Computed values

* 4H-SiC, vacancy-hydrogen pair (V_Si–H_i), 4H polytype, charge 0, spin 3/2, on the hexagonal site of Si, about C3v symmetry, nucleus: Si with 4 C at 1.88 to 1.89 Å, 4.61 Å from the atom with the most spin, mean of 3 alike: DD-PBE0 on HSE06 geometries (remark: a state with opposed spins is lower; not HSE06's ground state) atomic spin population (Voronoi partitioning) 0.007 electrons
* β-Si3N4, phosphorus-phosphorus pair (P_Si–P_Si), charge +1, spin 1/2, about C1 symmetry, nucleus: Si with 4 N at 1.72 to 1.76 Å, 3.02 Å from the atom with the most spin: HSE06 (remark: this charge is never the stable one) atomic spin population (Voronoi partitioning) 0.008 electrons, spin-up minus spin-down s occupation in the atom's PAW sphere 0.002 electrons, local p-channel spin population (PAW-sphere projection) 0.003 electrons, integrated d spin density inside the atomic PAW sphere 0.001 electrons